First-principles data

* HfO2 in Pca21, C on O's site, on the O site with 4 Hf neighbours at a mean 2.18 Å, net spin 0 μB at charge +2 and 1 μB at charge +1, in a metastable form at charge +2: r2SCAN + one-dimensional multiphonon theory with HSE06 coupling (remark: other routes probably dominate; depends on where the coupling is taken; such values missed their lab check badly, and real capture can be far faster) electron capture cross-section σ_n at 300 K via direct multiphonon emission, defect charge q = +2 before capture 2.2e-20 cm²